MgY3Cu8 (Cm), neutral Cu vacancy (site 4 of 4), 36-atom cell, from the pure elements by r2SCAN+D3(BJ)-ATM (remark: doubtful: it includes the strain energy of another functional's geometry) => energy of formation 1.35 eV
Mg₂Ga (P31c), germanium-on-gallium substitution (9-fold site), 1 in every 18 substituted by HSE06 (remark: doubtful: it includes the strain energy of another functional's geometry) => energy of substitution -0.08 eV